First-principles data

When gaseous Ti(OMe)3(OEt) is calculated with PBE0-D3(BJ), the r_min(Ti–O), centre to ligand is 1.785 angstrom, the r_max(Ti–O), central atom to ligand is 1.793 angstrom, the IAO atomic charge at the Ti centre is 1.50 e and the QTAIM charge on the central Ti is 2.32 e. When gaseous Ti(OMe)4(PMe3) is calculated with PBE0-D3(BJ), the r_min(Ti–O), centre to ligand is 1.812 angstrom, the r_max(Ti–O), central atom to ligand is 1.838 angstrom, the distance from the central Ti to the ligand P atom is 2.760 angstrom, the IAO atomic charge at the Ti centre is 1.47 e and the QTAIM charge on the central Ti is 2.31 e. We ran PBE0-D3(BJ) on gaseous Ti(OtBu)4 and found that its r_min(Ti–O), centre to ligand is 1.784 angstrom, its r_max(Ti–O), central atom to ligand is 1.801 angstrom, its IAO atomic charge at the Ti centre is 1.48 e and its QTAIM charge on the central Ti is 2.32 e. We ran ωB97X-D3(BJ) on gaseous TiO(OH)⁻ (triplet, anion of: hydroxooxotitanium) (remark: a ground state's spin is unsure) and found that its shortest distance from the central titanium atom to a ligand oxygen atom is 1.662 angstrom, its largest Ti–O separation between centre and ligand is 1.931 angstrom and its ∠O–Ti–O is 126 °. We ran r²SCAN on SrTiO3 [Pm-3m] (cubic perovskite structure, in tension along [100], other stresses relaxed) (remark: in r2SCAN the structure is unstable, or nearly so, even before it's strained) and found that its smallest titanium–oxygen separation at maximum stress between atoms that were neighbours at zero strain is 1.89 angstrom, its max. Ti-O interatomic distance at max. stress (zero-strain neighbor list) is 2.39 angstrom, its smallest strontium–oxygen separation at maximum stress between atoms that were neighbours at zero strain is 2.67 angstrom and its max. Sr-O interatomic distance at max. stress (zero-strain neighbor list) is 3.05 angstrom. When gaseous TiO(OH)⁺ (singlet, cation of: hydroxooxotitanium) is calculated with ωB97X-D3(BJ), the shortest distance from the central titanium atom to a ligand oxygen atom is 1.553 angstrom, the largest Ti–O separation between centre and ligand is 1.742 angstrom and the ∠O–Ti–O is 110 °. We ran ωB97X-D3(BJ) on gaseous Ti(OiPr)4⁻ (doublet, anion of: tetraisopropoxotitanium (TTIP)) and found that its shortest distance from the central titanium atom to a ligand oxygen atom is 1.903 angstrom, its largest Ti–O separation between centre and ligand is 1.940 angstrom, its smallest O–Ti–O valence angle is 102 ° and its maximum bond angle θ(O-Ti-O) is 117 °.